formula	space group	case	functional	remark	result
Gd₃ScO	#221	under an applied pressure of 1.5 GPa	PBEsol	not the ground state	magnetic moment 4.30 Bohr magnetons per atom
Mg2Cd2SeTe3	Fmm2	-	r2SCAN	-	calculated band gap 1.90 eV
Sn2GeSi5	P3m1	-	r²SCAN-L	-	E_form 0.15 eV atom⁻¹
SnSi8C	R3m	-	PET-OMat-S (machine-learned potential)	-	E_form 0.28 eV atom⁻¹
ScInAlN₃	#156	under an applied pressure of 2 GPa	PBEsol	-	calculated band gap 1.62 eV
RbC2N2I3	Pmmn	-	LDA	doubtful: it includes the strain energy of another functional's geometry	E_form -0.14 eV atom⁻¹
ScIr₂Ga	#225	(110)-plane biaxial strain: +2%	LDA	-	density of states within about 0.2 eV of the Fermi energy 0.142 states/eV per atom; strain energy per atom 14.20 meV atom⁻¹; avg. in-plane stress (+ = tension) 7.341 GPa
Rb₄MgP₂	#166	-	revTPSS	doubtful: it includes the strain energy of another functional's geometry	E_form -0.33 eV atom⁻¹
GaAl₂As₃	#157	lattice fixed to that of GaAl₂P₃	HSE06	-	calculated band gap 2.04 eV
CsAgTe	#129	-	BEEF-vdW	-	average volume per atom 38.1 Å^3/atom
TaNb2Au6In3	Cmmm	-	LDA	doubtful: it includes the strain energy of another functional's geometry	E_form -0.15 eV atom⁻¹
CrCl₃ (chromium(III) chloride)	#167	lattice fixed to that of MoCl₃	MACE-MPA-0 (machine-learned potential)	-	lowest q = 0 optical phonon frequency ν_opt (minus sign if imaginary) 80.41 1/cm
VNi₆Bi	#123	(001)-plane biaxial strain: -3%	HSE06	without LO-TO splitting	top zone-centre optical mode 296 1/cm
LaZnSi	#187	(0001)-plane biaxial strain: +2%	r2SCAN	-	unit-cell edge length a 4.294 Å; c 4.367 Å; calculated density 5.535 g/cm^3; mean nearest-neighbour distance 2.754 Å; minimum first-shell distance around La 3.303 Å; longest La–neighbour distance in the first coordination sphere 3.303 Å
InAl₂P₂Sb	#8	-	PET-OMAD-S (machine-learned potential)	without LO-TO splitting	top zone-centre optical mode 429 1/cm
PdCo₈	#139	(001)-plane biaxial strain: +2%	HSEsol	-	calculated band gap 0.00 eV